| crystal | system | method | total net spin on nitrogen atoms [electrons] | total net spin on silicon atoms [electrons] |
|---|---|---|---|---|
| β-Si3N4 | Si_N, charge state +2, total spin 1/2, N site with CN = 3 (avg. N–Si 1.73 Å), point group ≈ C1 | PBEsol on HSE06 geometries | 0.46 | 0.54 |